[ωB97M-V/SMD//B3LYP-D4] peracetic acid/HF-mediated oxidation of the Ge-Ge bond of Ge(GeH3)3-GeH3 (cluster model for Ge) in water, 3 further explicit waters, etchant at 1 mol/L, its parts already together, one-step oxidation (remark: this method missed its lab check; probably too high, as this functional overestimates saddles with a long O-O bond): Gibbs energy of the transition state relative to the separated reactants (2 Ge-O bonds form, Ge-Ge breaks and O-O breaks, 25 °C) = 151.5 kJ/mol